First-principles data

## SrAuBi in P63mc, #186, (11-20) face, 7.2 Å film
GGA-PBEsol results
IP: 3.74 eV

## PtS2Cl2 in C2/m, #12, atomically thin sheet, 4 layers
vdW-DF2 results
IP: 7.03 eV

## ordered WS1.5Te0.5, Se atom occupying a S lattice site (site 2 of 3) in a sheet, 4.17% Se
r²SCAN results
remark: doubtful
IP: 5.97 eV

## Sb2Te5 in C2/m, #12, atomically thin sheet, 3 layers
optB86b-vdW results
IP: 5.06 eV